LDA (VWN) run on Zr2Pt2Se7Te (P3m1) finished: density of states within about 0.4 eV of the Fermi level = 0.257 states/eV per atom
HSE12s run on MgInGa4Se8 (F-43m) finished: density of states within about 0.4 eV of the Fermi level = 0.172 states/eV per atom
vdW-DF3-opt1 run on HfZr2B2 (C2/m) finished: density of states within about 0.4 eV of the Fermi level = 0.654 states/eV per atom
r2SCAN+SOC run on La4Au2Zn5Ag (Fmm2) finished: density of states within about 0.4 eV of the Fermi level = 0.752 states/eV per atom
rVV10 run on Sn4Te5S (C2/m) finished: density of states within about 0.4 eV of the Fermi level = 0.496 states/eV per atom, shear modulus (Hill average) = 12.90 GPa, Young's modulus (Hill average) = 34.64 GPa, highest zone-centre vibration of the computed cell = 157.0 cm⁻¹, Poisson's ratio (Hill average) = 0.342
optB88-vdW run on Ag3SbO4 (P-43n), -2% uniaxial strain along [110] finished: density of states within about 0.4 eV of the Fermi level = 0.413 states/eV per atom
r2SCAN run on MnFeNi4Cu2N2 (I4/mmm) (remark: not the ground state) finished: density of states within about 0.4 eV of the Fermi level = 0.648 states/eV per atom, spin polarisation near the Fermi level = -31.08 %, highest zone-centre vibration of the computed cell = 631.1 cm⁻¹, largest spin moment on one atom = 3.301 μB, energy of mixing from MnNi2CuN and FeNi2CuN in the P4/mmm structure = -3.068 meV/atom
LDA run on La2InGa3Al4 (Amm2) finished: density of states within about 0.4 eV of the Fermi level = 0.427 states/eV per atom, energy of mixing from LaGa2Al2 and LaIn2Al2 in the I4/mmm structure = 7.447 meV/atom